DFT results

1. clean Ru(0001), reaction [C3H7O]* + Hf(NMe2)4 → NMe2* + [C3H7O]Hf(NMe2)3 (Hf(NMe2)4 = tetrakis(dimethylamido)hafnium) at a full inhibitor layer of isopropanol (bound by iPrOH → C3H7O* + ½ H2; 3.8 per nm²), less one molecule per cell,, 1.57 nm² cell, gas at 10 Pa: transition-state theory on optB88-vdW//r²SCAN+rVV10 (remark: not checked against measurements; from a constrained structure, not a true saddle; the top may be a constrained point on the way into the layer; with estimated vibrations) log10 of the net rate per site in s⁻¹, ignoring competing reactions (150 °C) -3.3, log10 of the net rate per site in s⁻¹, ignoring competing reactions (250 °C) -3.9, log10 of the net rate per site in s⁻¹, ignoring competing reactions (350 °C) -4.3
2. alpha-quartz SiO2 (P3221), interstitial N, net spin 0 μB at charge -1 and 1 μB at charge -2, in a metastable form at charge -1: HSE06 (remark: a lower electronic state was found; one charge is never the lowest (negative U); one vibration describes it poorly; from an extrapolated curve; such barriers missed their lab check, and real ones can be far lower) Marcus capture barrier (electron capture at charge -1) 0.41 eV, classical capture barrier from the configuration-coordinate curves (hole capture at charge -2) 2.45 eV, Marcus capture barrier (hole capture at charge -2) 0.29 eV
3. one Au atom on free-standing monolayer h-BN with a four-atom hole (one N and its three neighbours) whose 6 rim atoms each carry one H: RPBE on r²SCAN+rVV10 geometries (remark: not checked against measurements) barrier to pass through the sheet from where it lands 1.29 eV
4. monoclinic HfO2 (P21/c), vacancy of O, on the O site with 4 Hf neighbours at a mean 2.20 Å, net spin 1 μB at charge -1 and 2 μB at charge -2: DD-r²SCAN (remark: the spin is unsure; such values missed their lab check) vertical photoionization energy (electron release from charge -2) 1.20 eV